Computed values

Compound, Symmetry, Method, Remark, net magnetic moment μ [Bohr magnetons per atom]
trigonal Ge₃Te₂S, No. 164, r²SCAN+rVV10, -, 0.0
SnTi₂C MAX phase, -, r²SCAN, -, 0.0
tetragonal Pd₈Mg, No. 139, r²SCAN, -, 0.0
tetragonal CoTl₂F₄, No. 139, r²SCAN, -, 0.0
wurtzite InP, -, r²SCAN+rVV10, -, 0.0
orthorhombic CrDyO₃, -, r²SCAN+U, 4f moments left out, 0.0
monoclinic CoNiLa₂O₆, No. 14, HSE06, -, 0.3
ilmenite-type MgSnO3, R-3, r²SCAN, -, 0.0